{"compound": "Mo2RuAl3", "space_group": "P63/mmc", "system": "at the lattice parameters of Nb2RuAl3", "method": "HSE12s+SOC", "DOS within ~0.4 eV of EF [states/eV per atom]": 0.466}
{"compound": "TaNbTiSnS8", "space_group": "P-1", "method": "vdW-DF-cx", "DOS within ~0.4 eV of EF [states/eV per atom]": 0.423}
{"compound": "ZrSe", "space_group": "P4/nmm", "method": "DFT (LDA)", "DOS within ~0.4 eV of EF [states/eV per atom]": 0.634}
{"compound": "Hf2Zr3VN6", "space_group": "P-62m", "method": "SCAN", "DOS within ~0.4 eV of EF [states/eV per atom]": 0.271, "spin polarization around the Fermi energy [%]": -0.88, "largest atomic spin magnetic moment [Bohr magnetons]": 1.458}
{"compound": "IrRhPt10", "space_group": "I4/mmm", "system": "at a pressure of 1.5 GPa", "method": "DFT-HSE06", "DOS within ~0.4 eV of EF [states/eV per atom]": 1.103}
{"compound": "Sc6PdAuIn4", "space_group": "I4/mmm", "method": "DFT-HSE06", "DOS within ~0.4 eV of EF [states/eV per atom]": 0.475}
{"compound": "VZn3", "space_group": "Fmmm", "method": "DFT-r2SCAN", "DOS within ~0.4 eV of EF [states/eV per atom]": 0.477, "spin polarization around the Fermi energy [%]": 51.94, "frequency of the highest optical mode at Γ in the computed cell [cm-1]": 254.4, "largest atomic spin magnetic moment [Bohr magnetons]": 2.327}
{"compound": "HfV3S3Se5", "space_group": "P3m1", "method": "DFT (LDA)", "DOS within ~0.4 eV of EF [states/eV per atom]": 0.682, "spin polarization around the Fermi energy [%]": 54.19, "largest atomic spin magnetic moment [Bohr magnetons]": 1.135}